ZrNi2Ga3 (No. 191); r²SCAN; reflectance (450 nm): 46 %; reflectance (550 nm): 48 %; reflectance (633 nm): 50 %; reflectance (650 nm): 50 %
Rb3Tl3As2 (No. 63); r²SCAN+rVV10; sunlight absorbed by an opaque piece: 64 %; daylight through a 10 nm film: 41 %; width of hyperbolic range: 0.00 eV; mean interband ε2 from 800 to 2500 nm: 7.7
LaNi6Ge4 (No. 187); r²SCAN; electrons per atom (filled shells, Ge 4s): 1.4; band centre from the Fermi level (filled shells, Ge 4s): -9.44 eV; electrons per atom (filled shells, Ge 4p): 3.0; band centre from the Fermi level (filled shells, Ge 4p): -4.07 eV
wesselsite (strontium copper tetrasilicate); r²SCAN+U; mean Bader basin volume (Sr): 16.9 Å³; mean Bader basin volume (Cu): 13.6 Å³; mean Bader basin volume (Si): 2.7 Å³; mean Bader basin volume (O): 17.1 Å³
C12H10Cl2N2O2 (No. 2); r²SCAN+rVV10; electron mass (at 5° from b): 3.7 m_e; electron mass (at 17° from [1−11]): 31 m_e
VRhSn (F-43m); r²SCAN; bulk modulus: 162 GPa
K2Na2P4O12·2H2O (No. 2); r²SCAN; electrons per atom (filled shells, O 2p): 5.0; band centre from the valence band top (filled shells, O 2p): -2.38 eV
MnCu5Sn2 (P4/mmm); r²SCAN; reflectance (450 nm): 56 %; reflectance (550 nm): 61 %; reflectance (633 nm): 62 %; reflectance (650 nm): 63 %
Ce2Ac2O7 (No. 227); HSE; calculated least direct gap: 4.10 eV; calculated band gap with spin-orbit coupling: 3.83 eV; calculated least direct gap with spin-orbit coupling: 3.83 eV
Rb2HgSnTe4 (No. 121); r²SCAN+rVV10; mean electron effective mass: 0.29 electron masses
LiBiB2O5 (No. 15); r²SCAN + spin-orbit coupling; valence spin splitting: 0.00 meV; valence spin splitting coefficient α: 0.00 eV Å; conduction spin splitting: 0.00 meV; conduction spin splitting coefficient α: 0.00 eV Å
AgFeSi2O6 (C2/c); r²SCAN+U; hole mass (at 22° from the normal to the ab plane): 3.1 m_e; hole mass (at 2° from [10−1]): 18 m_e
MgNbB4 (No. 191); r²SCAN; mean Bader basin volume (Mg): 5.0 Å³; mean Bader basin volume (Nb): 11.5 Å³; mean Bader basin volume (B): 10.0 Å³
Cs3RbK2F6 (No. 12); r²SCAN + spin-orbit coupling; valence spin splitting: 0.00 meV; valence spin splitting coefficient α: 0.00 eV Å; conduction spin splitting: 0.00 meV; conduction spin splitting coefficient α: 0.00 eV Å
Cu2AuAl (No. 123); r²SCAN; volume: 13.7 Å³ per atom
USeF (No. 187); r²SCAN; sizes of spin moments (with spin-orbit coupling, U): 2.29 μB; net spin moment (with spin-orbit coupling): 2.88 μB per formula unit